Calculated properties

With r2SCAN+U, we obtain for BaScCr2O8 (P-3m1) a Fermi-level density of states of 0.41 per eV per atom.
With r2SCAN, we obtain for NbNiZn2 (P4/mmm) a Fermi-level density of states of 0.53 per eV per atom.
Calculations on La5YBi6 (C2/m) with r2SCAN+rVV10 yield a Fermi-level density of states of 0.089 per eV per atom.
With r2SCAN, we obtain for europium oxysulfate (C2/c) a Fermi-level density of states of 0.11 per eV per atom.
With r2SCAN+rVV10, we obtain for Ca3Zn2Bi4 (C2/m) a Fermi-level density of states of 0.23 per eV per atom.
With r2SCAN, we obtain for Sc4InSiN2 (P-6m2) a Fermi-level density of states of 0.42 per eV per atom.
With r2SCAN, we obtain for Y3Pt12Ga (P4/mmm) a Fermi-level density of states of 0.67 per eV per atom.
With r2SCAN, we obtain for Li4Ba3Sn8 (C2/m) a Fermi-level density of states of 0.14 per eV per atom.
Calculations on BaSr2Re2O9 (R-3m) with r2SCAN yield a Fermi-level density of states of 0.34 per eV per atom.
Calculations on Ti3Pd4Zn2 (C2/m) with r2SCAN yield a Fermi-level density of states of 0.49 per eV per atom.
Calculations on Nb2Al3 (Fdd2) with r2SCAN yield a Fermi-level density of states of 0.53 per eV per atom.
Calculations on Ti6RhP2 (P-62m) with r2SCAN yield a Fermi-level density of states of 0.89 per eV per atom.